- Mo(cyclo-CCHCHCHCH)(CO)₂(NO)* → Mo(CO)₂(NO)* + cyclo-CCHCHCHCH* on Mo(321): rev-vdW-DF2 (remark: this method puts whole depositions too far uphill) reaction energy at infinite separation of the adsorbed species -0.48 eV
- aluminum self-interstitial diffusion along a symmetrical Σ5 (210)/[001] tilt boundary in CsCl-structured RuAl: PBEsol (remark: not checked against measurements) migration energy barrier in the [001] direction 1.33 eV, migration energy barrier in the [12̄0] direction 2.93 eV
- intermediate in the addition MoO₂Cl₂(g) + HCHO(g) → Mo(HCOO)(OH)Cl₂(g), singlet, whose only reacting bonds are the old H-C and the new C-O: ωB97X-D3(BJ) S_rel (298 K, 1 bar, separated reactants as zero) -168.2 J/(mol K), Mo···O separation in the additional bonding contact between the reactants 1.95 Å, MBO of the extra Mo–O bond between the two reactants 0.92, q_Hirshfeld (first reactant fragment) 0.09 e
- amorphous multicomponent oxide with In, Ga and Zn cations in a mole ratio of 2:2:1, O atom (bonded to 1 In and 2 Ga at 1.80 to 2.10 Å), defect-free, melt-quenched sample 3: LAK on r²SCAN geometries (remark: such values missed their lab check; a learned potential made the glass) ¹⁷O QCC (C_Q) 4.52 MHz
- reaction BC* → B* + C* on Ni-terminated δ-Ni2Si(100) (axes b < a < c): rev-vdW-DF2 (remark: not checked against measurements) reaction energy at infinite separation of the adsorbed species 0.64 eV
- low quartz (silicon(IV) oxide), Oᵢ-As_Si complex, charge 0, spin 1/2, about C1 symmetry, nucleus: O with 1 Si at 1.62 Å and 1 As at 1.78 Å, 2.2 Å from the atom with the most spin: r²SCAN on HSE06 geometries (remark: in a test radical the isotropic part was over 25% off the all-electron value) isotropic ¹⁷O hyperfine constant A_iso -25.0 MHz, ¹⁷O axial hyperfine parameter b with A∥ = a + 2b -33.7 MHz
- CuAl₂ (copper dialuminide) in I4/mcm, no. 140, P interstitial migration, along the [001] axis of maximum diffusivity: PBEsol + harmonic transition-state theory on rescaled r²SCAN geometries and vibrations (remark: not checked against measurements; most of the impurity would be trapped at vacancies, so a measured diffusivity would be lower) log₁₀ D (D in m²/s) at 100 °C -11.6, log₁₀ D (D in m²/s) at 400 °C -9.5, log₁₀ D (D in m²/s) at 800 °C -8.5, effective activation energy of diffusivity, −k_B d(ln D)/d(1/T), at 400 °C 0.36 eV, log₁₀[D₀/(m² s⁻¹)] at 400 °C -6.8
- I⁺ fragment ion production via e⁻ + SiClBrI₂ → SiClBrI + I⁺ + 2e⁻ in the gas phase: r²SCAN-D4//ωB97X-D3(BJ) (remark: not checked against measurements) thermochemical threshold at 0 K 13.19 eV
- Sb substituting for Si at the coincidence interface of tetragonal WSi2(110) with Ta-terminated WC-type TaN(0001), one solute atom per 0.71 nm², matched at 4:9 surface cells, rotated by 0.2°, TaN strained by 3.1% and 2.3%: RPBE (remark: not checked against measurements; an idealized interface, with no sites tried inside the TaN) solute segregation energy to the energetically preferred site from a substitutional site in bulk WSi₂ (negative if bound) -0.60 eV
- HfO₂ (polar orthorhombic Pca2₁) doped with La on 12.5% of the cation sublattice and charge-balanced by vacancies on 3.12% of O sites, (001) film, -2% biaxial strain, one Hf₂₈La₄O₆₂ SQS: r²SCAN+rVV10 (remark: the polar phase is strongly distorted) volume/cation 33.64 Å3, average anion off-centring along the polar direction, relative to the fluorite sites 0.181 Å, σ_in-plane, mean (+ tensile, − compressive) -8.1 GPa
- Hf₀.₅Zr₀.₅O₂/SiO₂ gate stack on Si(001), O atom (bonded to 1 Si at 1.64 Å and 1 Hf at 1.96 Å with an angle of 127°; 2.0 Å into the amorphous SiO2 from the SiO2/Hf0.5Zr0.5O2 interface nearest the channel's upper face) in a stack: HSE06 (remark: one small model of the interface) q_O (IAO, ground state) -0.84 e
- SiHCH₃ adsorbed at the Ru/Si-terminated (110) face of CsCl-type RuSi: RPBE//rev-vdW-DF2 (remark: the same calculation in rev-vdW-DF2 missed its lab check) formation energy (gas-phase references: CH₄, SiH₄, H₂) -0.04 eV